Simulation summary

| crystal | case | theory | remark | segregation energy at the most stable site, relative to a substitutional site in bulk Ir (negative = favorable segregation) [eV] |
|---|---|---|---|---|
| interfacial F in the Ir(111)/Ti-TiN(111) coincidence interface (Ti-terminated TiN) | one impurity atom per 1.02 nm², near-coincidence match of 16:13 surface cells, in-plane rotation 13.9°, misfit accommodated by straining TiN 0.8% and 0.8% | PBEsol | not checked against measurements; an idealized interface, with no sites tried inside the TiN | -2.95 |